r2SCAN+SOC gives ordered TiTa0.5Nb0.5C in P3m1, no. 156 a density of states within about 0.4 eV of the Fermi energy of 0.664 states/eV per atom.
optB86b-vdW gives Y substituting for Nb in 1T-NbSe2 in P-3m1 (1 in 9) a density of states within about 0.4 eV of the Fermi energy of 0.548 states/eV per atom.
HSE gives a neutral scandium-on-copper antisite defect in ScCu4Al in F-43m, no. 216 (24-atom cell) a density of states within about 0.4 eV of the Fermi energy of 0.319 states/eV per atom.
r2SCAN+rVV10 predicts that PdCo7Si2Ge2 in Pm, no. 6 has a density of states within about 0.4 eV of the Fermi energy of 0.619 states/eV per atom, a spin polarization near EF of -41.17 % and a highest spin magnetic moment among all atomic sites of 1.278 μ_B.
HISS gives RuSn2 in I4/mcm, no. 140 a density of states within about 0.4 eV of the Fermi energy of 0.416 states/eV per atom.
HSE gives a neutral palladium vacancy (next to 12 Pd) in TaPd7 in C2/m, no. 12 (32-atom cell) a density of states within about 0.4 eV of the Fermi energy of 0.316 states/eV per atom.
DFT-LDA gives YGa in Cmcm, no. 63 a density of states within about 0.4 eV of the Fermi energy of 0.833 states/eV per atom.
GGA-PBEsol predicts that LiUFe4P4 in Cmmm, no. 65 has a density of states within about 0.4 eV of the Fermi energy of 0.880 states/eV per atom, a mixing enthalpy with respect to I4/mmm UFe2P2 and I4/mmm LiFe2P2 of -8.465 meV/atom, an isotropic shear modulus μ (Hill approximation) of 102.8 GPa, an aggregate Young's modulus Y (VRH) of 261.0 GPa, a maximum zone-centre phonon frequency ω_max of the modelled cell of 480.1 1/cm and a VRH Poisson's ratio of 0.270.
optB86b-vdW predicts that Fe substituting for Sc in Sc2C in P-3m1 (1 in 18) has a density of states within about 0.4 eV of the Fermi energy of 0.854 states/eV per atom, a spin polarization near EF of -12.68 %, a total magnetic moment per cell of 1.884 μ_B and a highest spin magnetic moment among all atomic sites of 2.225 μ_B.
DFT-LDA predicts that Sc3Ni8In in P3m1 has a density of states within about 0.4 eV of the Fermi energy of 0.835 states/eV per atom.
rev-vdW-DF2 predicts that niobium-site tantalum (site 1 of 3) in Nb5WC2N4 in Imm2, no. 44 (1 in 10) has a density of states within about 0.4 eV of the Fermi energy of 0.321 states/eV per atom.
SCAN+rVV10 predicts that La2BiO2 in I4/mmm, no. 139 has a density of states within about 0.4 eV of the Fermi energy of 0.161 states/eV per atom.
OFR2 gives a neutral P-on-Ge antisite in CaRh2GeP in I4mm (25-atom cell) a density of states within about 0.4 eV of the Fermi energy of 0.523 states/eV per atom.
r2SCAN+rVV10 gives a neutral yttrium vacancy in YHfNi2Al4 in Amm2, no. 38 (32-atom cell) a density of states within about 0.4 eV of the Fermi energy of 0.422 states/eV per atom.
r²SCAN predicts that a neutral gallium-on-silicon antisite defect (4-fold site) in La2Ni4GaSi3 in P-4m2, no. 115 (30-atom cell) has a density of states within about 0.4 eV of the Fermi energy of 0.695 states/eV per atom.
r²SCAN predicts that LaCu6Si2 in P4/mmm, no. 123 has a density of states within about 0.4 eV of the Fermi energy of 0.349 states/eV per atom.
r2SCAN+SOC gives titanium-site molybdenum in TiIr4Zn2Ga in P4/mmm, no. 123 (1 in 4) a density of states within about 0.4 eV of the Fermi energy of 0.226 states/eV per atom.
HSE predicts that a neutral cobalt vacancy in V6MnCo in P4/mmm, no. 123 (32-atom cell) has a density of states within about 0.4 eV of the Fermi energy of 0.810 states/eV per atom.
r2SCAN+D4 predicts that Na3HgF6 in R3, no. 146 (remark: doubtful: the average over energy may be far from the value at the Fermi level itself, and can even change the other way) has a density of states within about 0.4 eV of the Fermi energy of 0.549 states/eV per atom.
WC gives zirconium-site hafnium (11-fold site) in Zr6AuBi2 in P31m, no. 157 (1 in 18) a density of states within about 0.4 eV of the Fermi energy of 0.768 states/eV per atom.
GGA-PBEsol gives Ta13Mo3 in Amm2 a density of states within about 0.4 eV of the Fermi energy of 1.113 states/eV per atom.
r²SCAN gives silicon-site ruthenium in pentatitanium trisilicide (Ti5Si3) in P63/mcm, no. 193 (1 in 12) a density of states within about 0.4 eV of the Fermi energy of 0.736 states/eV per atom.
vdW-DF3-opt2 predicts that palladium-site cadmium (10-fold site) in ScPdSn in P-62c, no. 190 (1 in 12) (remark: doubtful) has a density of states within about 0.4 eV of the Fermi energy of 0.410 states/eV per atom.
HSE predicts that sulfur-site selenium (next to 2 Nb and 1 W) in a sheet of NbWSnS6 (1 in 30) has a density of states within about 0.4 eV of the Fermi energy of 0.221 states/eV per atom.